First-principles data

With r2SCAN, we obtain for a regular Si-Si bond with added H and F near the interface of SiO2 on Si(001) (model 2) (1.9 Å into the Si from interface 1) (remark: one site in one model; not checked against measurements) a fixed-charge (q = 0) binding energy relative to free H and F atoms, positive if bound of 7.41 eV, a binding energy (positive if bound) relative to a free H atom and a free F atom (Fermi level at the VBM of Si) of 7.41 eV, a binding energy (positive if bound) relative to a free H atom and a free F atom (Fermi level at mid-gap of Si) of 7.41 eV and a binding energy (positive if bound) relative to a free H atom and a free F atom (Fermi level at the CBM of Si) of 7.41 eV.